First-principles data

formula; space group; method; result
monoclinic Y6SiAs2Te3; C2/m, No. 12; r2SCAN+rVV10; "mean Bader charge (Y) 1.73 e; mean Bader charge (Si) -2.20 e; mean Bader charge (As) -1.96 e; mean Bader charge (Te) -1.43 e"
C12H19N3O5; C2; r2SCAN+rVV10; "mean Bader charge (C) 0.54 e; mean Bader charge (H) 0.18 e; mean Bader charge (O) -1.19 e; mean Bader charge (N) -1.31 e"
Sr3La3Zn2RuO12; Cm; r²SCAN; "mean Bader charge (Sr) 1.60 e; mean Bader charge (La) 2.10 e; mean Bader charge (Zn) 1.35 e; mean Bader charge (Ru) 2.07 e; mean Bader charge (O) -1.32 e"
triclinic C24H16F4N2O4; P-1, No. 2; r2SCAN+rVV10; "mean Bader charge (C) 0.33 e; mean Bader charge (H) 0.16 e; mean Bader charge (O) -1.24 e; mean Bader charge (N) -1.34 e; mean Bader charge (F) -0.68 e"
RuBr2Cl2; Cmmm; r2SCAN+rVV10; "mean Bader charge (Ru) 1.19 e; mean Bader charge (Br) -0.20 e; mean Bader charge (Cl) -0.39 e"
rhombohedral ordered Rb0.5K0.5I; R-3m, No. 166; r2SCAN+rVV10; "mean Bader charge (Rb) 0.82 e; mean Bader charge (K) 0.83 e; mean Bader charge (I) -0.83 e"
BaSr2Zn9; R-3m; r²SCAN; "mean Bader charge (Ba) 1.12 e; mean Bader charge (Sr) 1.25 e; mean Bader charge (Zn) -0.40 e"
trigonal CsRbOsF6; P312, No. 149; r²SCAN; "mean Bader charge (Cs) 0.95 e; mean Bader charge (Rb) 0.92 e; mean Bader charge (Os) 2.33 e; mean Bader charge (F) -0.70 e"
Eu2P3N7; P-421m; r²SCAN; "mean Bader charge (Eu) 1.96 e; mean Bader charge (P) 3.57 e; mean Bader charge (N) -2.09 e"
K2CdZn2Te4; C2/m; r2SCAN+rVV10; "mean Bader charge (K) 0.81 e; mean Bader charge (Cd) 0.71 e; mean Bader charge (Zn) 0.59 e; mean Bader charge (Te) -0.88 e"
BaAgAlSn2; I-4m2; r²SCAN; "mean Bader charge (Ba) 1.27 e; mean Bader charge (Ag) -0.43 e; mean Bader charge (Al) 0.81 e; mean Bader charge (Sn) -0.82 e"
orthorhombic ordered In2.5Ga0.5Sn; Pbam, No. 55; r²SCAN; "mean Bader charge (In) 0.06 e; mean Bader charge (Ga) -0.13 e; mean Bader charge (Sn) -0.09 e"
orthorhombic La2B3C2; Cmmm, No. 65; r²SCAN; "mean Bader charge (La) 1.54 e; mean Bader charge (B) 0.70 e; mean Bader charge (C) -2.59 e"
Sc2FeRu4RhB2; P4/mbm; r²SCAN; "mean Bader charge (Sc) 1.60 e; mean Bader charge (Fe) 0.37 e; mean Bader charge (Ru) -0.60 e; mean Bader charge (Rh) -0.59 e; mean Bader charge (B) -0.28 e"
Mg2AlCr3S8; R-3m; r²SCAN; "mean Bader charge (Mg) 1.67 e; mean Bader charge (Al) 2.37 e; mean Bader charge (Cr) 1.44 e; mean Bader charge (S) -1.25 e"
orthorhombic Ti6AlGe3; Cmcm, No. 63; r²SCAN; "mean Bader charge (Ti) 1.02 e; mean Bader charge (Al) -0.75 e; mean Bader charge (Ge) -1.78 e"
LiAcCd2O4; Cmcm; r²SCAN; "mean Bader charge (Li) 0.88 e; mean Bader charge (Cd) 1.22 e; mean Bader charge (Ac) 2.22 e; mean Bader charge (O) -1.38 e"
monoclinic KBaCuH4; P2_1/m, No. 11; r²SCAN; "mean Bader charge (K) 0.82 e; mean Bader charge (Ba) 1.40 e; mean Bader charge (Cu) 0.08 e; mean Bader charge (H) -0.58 e"
monoclinic Ca3Al2Si4; C2/m, No. 12; r²SCAN; "mean Bader charge (Ca) 1.36 e; mean Bader charge (Al) 1.69 e; mean Bader charge (Si) -1.86 e"
Rb2B10O14(OH)4·H2O; P-1; r²SCAN; "mean Bader charge (Rb) 0.91 e; mean Bader charge (H) 0.64 e; mean Bader charge (B) 2.43 e; mean Bader charge (O) -1.58 e"
orthorhombic CeFe3B2; Cmmm, No. 65; r²SCAN; "mean Bader charge (Ce) 1.20 e; mean Bader charge (Fe) 0.11 e; mean Bader charge (B) -0.76 e"
cubic ScCu4Al; F-43m, No. 216; r²SCAN; "mean Bader charge (Sc) 1.57 e; mean Bader charge (Cu) -0.52 e; mean Bader charge (Al) 0.51 e"
orthorhombic C4H8ClLiO2; P2_12_12_1, No. 19; r2SCAN+rVV10; "mean Bader charge (Li) 0.90 e; mean Bader charge (H) 0.05 e; mean Bader charge (C) 0.46 e; mean Bader charge (O) -1.15 e; mean Bader charge (Cl) -0.85 e"
orthorhombic MnAu14Sb; Amm2, No. 38; r²SCAN; "mean Bader charge (Mn) 1.02 e; mean Bader charge (Au) -0.11 e; mean Bader charge (Sb) 0.46 e"